First-principles data

According to r2SCAN, beta′-RuTa (uniaxial ε_[001] = +1.5%, ε$_{⊥}$ = 0) has a density of states within about 0.2 eV of the Fermi energy of 0.937 states/eV per atom, a mean magnitude of the group velocity on the Fermi surface of 5.100 10⁵ m/s, an elastic strain energy of 3.840 meV atom⁻¹ and an applied uniaxial stress (σ > 0 for tension) of 5.363 GPa. At the MS-B86bl level, Ni$_{3}$Pb$_{4}$Pt$_{2}$ in P3m1, No. 156 shows a density of states within about 0.2 eV of the Fermi energy of 0.515 states/eV per atom. At the PBEsol level, RbSmO2 in R-3m (+1.5% uniaxial strain along [0001]) shows a density of states within about 0.2 eV of the Fermi energy of 1.615 states/eV per atom, a mean magnitude of the group velocity on the Fermi surface of 0.528 10⁵ m/s, a spin polarisation in the vicinity of the Fermi level of 100 %, a maximum atom-resolved spin moment of 5.034 μB, an elastic strain energy of 1.272 meV atom⁻¹ and an applied uniaxial stress (σ > 0 for tension) of 1.724 GPa. At the r2SCAN level, BiIn$_{2}$Ni$_{3}$ in P6/mmm, No. 191 shows a density of states within about 0.2 eV of the Fermi energy of 0.678 states/eV per atom. According to PBEsol, Co5Al4 in I4/mmm has a density of states within about 0.2 eV of the Fermi energy of 1.088 states/eV per atom, a spin polarisation in the vicinity of the Fermi level of -44.17 %, a maximum atom-resolved spin moment of 0.645 μB, a magnetocrystalline anisotropy energy (positive for an easy axis) of -0.049 meV atom⁻¹, a K$_{MCA}$ (> 0 for an easy axis) of -0.663 MJ/m³ and an orbital moment m$_{orb}$ of the most strongly magnetic element of 0.033 μB. According to r2SCAN, PdAuAg2Sn6 in P2 (-1.6% uniaxial strain along [100]) has a density of states within about 0.2 eV of the Fermi energy of 0.372 states/eV per atom, an elastic strain energy of 0.817 meV atom⁻¹ and an applied uniaxial stress (σ > 0 for tension) of -0.535 GPa. At the rSCAN level, Pd$_{3}$V$_{2}$ in I4/mmm, No. 139 shows a density of states within about 0.2 eV of the Fermi energy of 0.986 states/eV per atom. According to HSE06, MnSe$_{3}$V in P2$_{1}$/m, No. 11 ((001) biaxial strain, ε = +1.5%) has a density of states within about 0.2 eV of the Fermi energy of 0.111 states/eV per atom and a maximum atom-resolved spin moment of 4.052 μB. At the LDA level, SiSn in Fm-3m, No. 225 shows a density of states within about 0.2 eV of the Fermi energy of 0.518 states/eV per atom, a mean magnitude of the group velocity on the Fermi surface of 12.95 10⁵ m/s and a ΔE relative to P3m1 of 133.9 meV atom⁻¹. According to PBEsol, 211 MAX phase AlCNb$_{2}$ (+1.2% shear deformation between [1-100] and [11-20]) has a density of states within about 0.2 eV of the Fermi energy of 0.396 states/eV per atom, an elastic strain energy of 0.733 meV atom⁻¹ and a σ$_{shear}$ of 1.380 GPa. At the r2SCAN level, LaSi$_{2}$ (lanthanum disilicide) in I4$_{1}$/amd, No. 141 (lattice fixed to that of CmSi2) shows a density of states within about 0.2 eV of the Fermi energy of 0.502 states/eV per atom. At the GAM level, Ni7Cd in Fm-3m shows a density of states within about 0.2 eV of the Fermi energy of 1.357 states/eV per atom, a spin polarisation in the vicinity of the Fermi level of -76.38 % and a maximum atom-resolved spin moment of 0.704 μB.